Computed values

| Formula | Case | Functional | Remark | Result |
|---|---|---|---|---|
| single Cu adatom on bare CoSi2(111), ending in a Si-Co-Si trilayer | - | transition-state theory on r²SCAN+rVV10 | this method missed its lab check on barriers | site-to-site jump frequency per path along the easiest direction at 25 °C 1.7e-07 s⁻¹; site-to-site jump frequency per path along the easiest direction at 100 °C 0.0017 s⁻¹; site-to-site jump frequency per path along the easiest direction at 250 °C 57 s⁻¹; site-to-site jump frequency per path along the easiest direction at 400 °C 19000 s⁻¹ |
| gas-phase reaction SiH3(OiPr) → SiH2 + iPrOH | - | CCSD(T)//PBE0-D3(BJ) | not checked against measurements | one-step enthalpy of the transition state relative to the reactants at 298 K 317.1 kJ/mol |
| oxygen vacancy with incorporated hydrogen near the interface between amorphous HfO2 and the amorphous InGa3Zn2O8 beneath it | z = 2.5 Å into amorphous InGa3Zn2O8, with z = 0 at interface 1 | r²SCAN | one site in one model; one charge is only metastable; the glass itself may hold the carrier; the passivant doesn't stay bonded at the defect; includes a wider rearrangement of the stack; the same calculation in HSE06 missed its lab check | +3/+1 CTL referenced to the VBM of amorphous InGa3Zn2O8 2.10 eV |
| gaseous OPh | name: phenoxyl radical | binary-encounter-Bethe (BEB) theory on Hartree-Fock orbitals with an ωB97M-V threshold | not checked against measurements | total ionization cross section at an incident electron energy of 70 eV 12.6 Å²; total ionization cross section at an incident electron energy of 100 eV 12.5 Å²; total ionization cross section at an incident electron energy of 200 eV 10.2 Å²; total ionization cross section at an incident electron energy of 500 eV 6.12 Å²; total ionization cross section at an incident electron energy of 1000 eV 3.75 Å² |
| adsorbed CH3CHCH2 on the Si-terminated (011) facet of IrSi (axes chosen so that b < a < c) | - | detailed balance with unit sticking on rev-vdW-DF2 | this method missed its lab check on binding energies | log10 of the desorption rate constant in s⁻¹ at 200 °C 6.3; log10 of the desorption rate constant in s⁻¹ at 300 °C 8.3; log10 of the desorption rate constant in s⁻¹ at 400 °C 9.7 |
| 5L-WS2 in the AbA BcB AbA CaC AcA configuration | bottom-up stacking notation, uppercase anions | LDA | not checked against measurements | van der Waals gap between the facing atomic planes of layers 1 and 2 from the bottom 2.936 angstrom; van der Waals gap between the facing atomic planes of layers 2 and 3 from the bottom 2.940 angstrom; van der Waals gap between the facing atomic planes of layers 3 and 4 from the bottom 2.942 angstrom; van der Waals gap between the facing atomic planes of layers 4 and 5 from the bottom 2.949 angstrom |
| isolated system of one neutral hydrogen atom and one neutral calcium atom | lowest-lying electronic state obtained | scalar-relativistic r²SCAN | - | HOMO level at 0.05 Å separation -3.81 eV; HOMO level at 0.07 Å separation -3.83 eV; HOMO level at 0.1 Å separation -3.77 eV; HOMO level at 0.125 Å separation -2.22 eV; HOMO level at 0.15 Å separation -3.85 eV; HOMO level at 0.2 Å separation -3.58 eV |
| polar orthorhombic (space group No. 29) HfO2 co-substituted with Al (12.5% of cation sites) and Ti (6.25% of cation sites) plus compensating O-site vacancies (3.12% of O sites) | unstressed, one Hf26Al4Ti2O62 SQS, uniform polarization inversion, SA-type oxygen displacement across the cation planes, Pbcm structure on the path | LDA | the same calculation in r2SCAN+rVV10 missed its lab check; the polar phase is strongly distorted; real films switch at far lower fields | intrinsic coercive field for forward switching, from the steepest slope of the energy path 15.0 MV/cm; intrinsic coercive field for backward switching, from the steepest slope of the energy path 13.7 MV/cm |
| clean GaN(10-10) | reaction GaH(g) → GaH* (adsorption of a growth species), 1.32 nm² cell | rev-vdW-DF2//r²SCAN+rVV10 | not checked against measurements | Ead (< 0 for a bound adsorbate) -2.27 eV |
| elementary step Mo(NH)Br4* → Mo(NH)Br3* + Br* on β-Mo2N(001) (Mo/N termination) | - | optB88-vdW//rev-vdW-DF2 | the same calculation in rev-vdW-DF2 missed its lab check | transition-state energy relative to the adsorbed reactant 0.26 eV |
| cubic lanthanum oxide | point defect Bi_La, site 8a, first coordination shell 6 × O, average site–O distance 2.45 Å | HSE06 | - | most positive stable charge 2 e; lowest stable charge state -2 e |
| aqueous reaction Si(OH)2F-OH + HF (Si-O bond cleavage) | extra explicit waters: 3, etchant: 1 M, mechanism: associative | ωB97M-V/C-PCM//B3LYP-D4 | this method missed its lab check | Gibbs free energy of the reactant complex relative to the separated reactants at 25 °C 18.9 kJ/mol; Gibbs activation energy ΔG‡ of TS1 measured from the separate reactants (2 H transfers with formation of the Si-F bond, 25 °C) 47.1 kJ/mol; relative Gibbs energy of intermediate 1 (adduct, 25 °C, separated reactants = 0) 32.8 kJ/mol; Gibbs energy ΔG of the 2nd intermediate (addition complex) relative to the infinitely separated reactants at 25 °C 13.8 kJ/mol; ΔG‡ for Si-O bond cleavage via TS3 measured from the separated reactants at 25 °C 19.2 kJ/mol; relative free energy of the product complex (PC) at 25 °C, with the sum of the isolated reactants set to zero -2.1 kJ/mol |
| 4H-silicon carbide | point defect Ta_i, μ_tot(q = +1) = 0 μB, μ_tot(q = 0) = 1 μB | HSE06 | - | (0/+1) donor level above the valence band 2.35 eV; (0/+1) donor level below the conduction band 0.79 eV |
| clean (100)-oriented TiN surface | reaction WCl5 → WCl4* + Cl*, A = 1.16 nm² per cell | RPBE//r²SCAN+rVV10 | not checked against measurements | energy change of reaction from isolated reactants to adsorbed products -3.17 eV |
| the gas-phase dissociation GeHFCl2 → GeHCl2 + F | - | r²SCAN-D4//ωB97X-D3(BJ) | not checked against measurements | bond dissociation energy (BDE) at 0 K 5.18 eV |
| OH-terminated amorphous Al2O3 (7.2 OH nm⁻²) | C atom (bonded to 3 H and C; C-C 1.48 Å) of intact adsorbed acetone, coverage = 0.90/nm2 | PBEsol ΔSCF on r²SCAN+rVV10 geometries | not checked against measurements; one small patch, and a learned potential made the glass; the surface is metastable, as it has a lower form | core-level C 1s binding-energy shift (relative to C bonded to 3 H and C in gaseous acetone) -0.51 eV |